Simulation summary

HISS gives a-Ga-Zn-O (Ga:Zn = 1:1) containing an H_i defect (162-atom supercell, sample 7, E_F at the CBM, referenced to ½H2) (remark: a learned potential made the glass; not checked against measurements) a lowest defect formation energy over all sites, charge state +1 of -0.07 eV.